With rev-vdW-DF2, we obtain for the band of the bend of SiH bonded to three Si (6 modes per cell) beside the reacting site before the step SiHCl3(g) → SiHCl2* + Cl* (at two bonded surface atoms (bare Si and bare Si)) on otherwise H-covered Si(110) (1.3 nm² cell) (remark: not checked against measurements) an IR band intensity per simulation cell (electric field along the surface normal) of 3.6 km/mol. With PBEsol, we obtain for the band of the Si-O stretch of OH bonded to Si (mixed with the bend of OH bonded to Si; motion of the slab's own bonds; the lower in wavenumber of 2 such; 2 modes per cell) at the reacting site after the step Hf-O-H* + HfCl4 → Hf-O-HfCl3* + HCl (earlier: HfCl4 binds at O-H and loses Cl as HCl, then H2O replaces the grafted group's Cl with OH, releasing HCl (three times)) on OH-terminated α-cristobalite SiO2(101) with 4.9 single Si-OH groups per nm² (cell covering 1.6 square nanometres) (remark: not checked against measurements; the product may have lower forms; rough, from few k-points) a sum of the two in-plane components of the infrared intensity per cell of 250 km/mol. With PBEsol, we obtain for the band of the bend of OH bonded to two Hf (the highest in wavenumber of 4 such; one mode per cell) at the reacting site after the step O-H* + SiCl4 → O-SiCl3* + HCl on hydroxyl-terminated monoclinic HfO2(-111) with 2.3 terminal and 2.3 bridged OH per nm² (cell covering 1.3 square nanometres) (remark: not checked against measurements; the product may have lower forms; rough, from few k-points) a sum of the two in-plane components of the infrared intensity per cell of 110 km/mol. Calculations on the band of the antisymmetric Si-C stretch of CH3 bonded to Si (mixed with the rock of CH3 bonded to Si; one mode per cell) at the reacting site after the step SiMe3(NMe2) → SiMe3* + NMe2* on pristine β-Ga2O3(010) (cell covering 1.4 square nanometres) with rev-vdW-DF2 (remark: not checked against measurements; the product may have lower forms) yield an IR band intensity per simulation cell (electric field along the surface normal) of 0.1 km/mol. Calculations on the band of the antisymmetric C-H stretch of CH3 bonded to Pt (6 modes per cell) at the reacting site after the step Pt(MeCp)Me3 → C9H15Pt* + H* (Pt(MeCp)Me3 dissociates at a C-H bond of the ring's methyl) on p(2×2)-O on Ru(0001) at a quarter monolayer in hcp hollows (cell covering 1.0 square nanometres) with r2SCAN+rVV10 (remark: not checked against measurements; the product may have lower forms) yield an IR band intensity per simulation cell (electric field along the surface normal) of 42 km/mol. Calculations on the band of the Si-N stretch of NH2 bonded to Si (3 modes per cell) at the reacting site before the step N-H* + Si(nPr)(OMe)3 → N-Si(nPr)(OMe)2* + MeOH on β-Si3N4(0001) with 6.0 NH2 and 6.0 NH per nm² (1.5 nm² cell) with r2SCAN+rVV10 (remark: not checked against measurements) yield an IR band intensity per simulation cell (electric field along the surface normal) of 71 km/mol. Calculations on the band of the Mo-F stretch of F bonded to Mo (mixed with the Al-O stretch of OH bonded to two Al; the lower in wavenumber of 2 such; one mode per cell) at the reacting site before the step O-H* + O-MoF5* → (O)2MoF4* + HF (earlier: MoF6 binds at O-H and loses F as HF) on hydroxylated α-Al2O3(0001) (15.3 bridging OH/nm²) (cell covering 1.4 square nanometres) with PBEsol (remark: not checked against measurements; less sure, as it couples to atoms that were held; rough, from few k-points) yield a sum of the two in-plane components of the infrared intensity per cell of 58 km/mol. With PBEsol, we obtain for the band of the antisymmetric Al-N stretch of NH bonded to three Al (one mode per cell) at the reacting site before the step N-H* + MoO2Cl2 → N-MoO2Cl* + HCl on NH2/H-terminated AlN(10-10) (one NH2 on each surface Al, one H on each surface N) (cell covering 0.9 square nanometres) (remark: not checked against measurements; less sure, as it couples to atoms that were held) an IR band intensity per simulation cell (electric field along the surface normal) of 0.4 km/mol.